Simulation summary

## TiCrIrZn (F-43m)
PET-OMat-S (machine-learned potential) results
shear modulus (Hill average): 84.70 GPa
Young's modulus (Hill average): 219.7 GPa
elastic constant C11: 246.9 GPa
elastic constant C12: 147.2 GPa
elastic constant C44: 120.8 GPa
Poisson's ratio (Hill average): 0.297

## Hf₂V₃Mo₂ (R3̄m)
r²SCAN results
lattice constant a: 4.466 Å
lattice constant c: 19.57 Å
density: 10.34 g/cm³
mean distance to the nearest neighbour: 2.662 Å

## Co₄Si₅ (I4/mmm)
SevenNet-0 (machine-learned potential) results
lowest optical phonon at the zone centre (negative if imaginary): 79.57 cm⁻¹

## PbGe₃O₈ (C2/m), +1.6% uniaxial strain along [010]
HSE06@PBE results
theoretical smallest direct gap: 1.918 eV

## SrZn7O8 (P3m1)
PBEsol results
electron effective mass: 0.16 electron masses

## TiSnPt₂S₈ (C2/m), -0.8% uniaxial strain along [001]
PBEsol results
remark: doubtful: the gap is so narrow that the bands may be inverted
hole mass (harmonic mean over directions): 0.589 m_e

## TiCo₄Ge₃ (I4/mmm)
optB88-vdW results
remark: doubtful: it includes the strain energy of another functional's geometry
formation energy: -0.22 eV per atom

## In₃Ga₂P₂As₃ (R3m)
PET-OMat-S (machine-learned potential) results
formation energy: -0.24 eV per atom